First-principles data

[r2SCAN] Cu8AgSe6 (space group #148): reflectivity at 450 nm = 30 %, reflectivity at 550 nm = 25 %, reflectivity at 633 nm = 22 %, reflectivity at 650 nm = 24 %
[r²SCAN+rVV10] U2LiRb3Te6 (space group #12): theoretical Eg (with SOC) = 0.00 eV
[r²SCAN+U+rVV10] K2VCl4F2 (space group C2/m): mean Bader basin volume V_Bader of K = 20.2 Å³, mean Bader basin volume V_Bader of V = 7.6 Å³, mean Bader basin volume V_Bader of Cl = 29.8 Å³, mean Bader basin volume V_Bader of F = 16.2 Å³
[r2SCAN] ZrSr2O4 (space group #55): electron effective mass along c = 0.50 m_e, electron m* (∥ a) = 0.95 m_e, electron effective mass along the b axis = 1.3 m_e
[r2SCAN] Rh4HfSi2 (space group #62): worst-axis resistivity scaling figure of merit ρ0 × λ = 66.0 ×10⁻¹⁶ Ω m²
[r2SCAN] Ga2HfSc (space group #38): main component Vzz of the EFG tensor at Sc = 0.93 ×10²¹ V/m², quadrupole asymmetry parameter for scandium = 0.87, Sc NQCC (absolute value) = 4.94 MHz, highest zero-field quadrupole resonance frequency of the Sc nuclei = 0.973 MHz, main component Vzz of the EFG tensor at Hf = 4.34 ×10²¹ V/m², quadrupole asymmetry parameter for hafnium = 0.54
[r2SCAN] In3YLa2 (space group #123): In 5s PDOS per atom integrated over occupied states = 1.2, barycentre of the filled part of the In 5s band referenced to the Fermi energy = -5.55 eV, In 5p PDOS per atom integrated over occupied states = 2.0, barycentre of the filled part of the In 5p band referenced to the Fermi energy = -1.74 eV
[r²SCAN+U shifted to the HSE06 gap] VNiZnO4 (space group #20): real part of the refractive index for E ∥ a at 589 nm = 2.37, refractive index nb at 589 nm = 2.22, n (E ∥ c, λ = 589 nm) = 2.21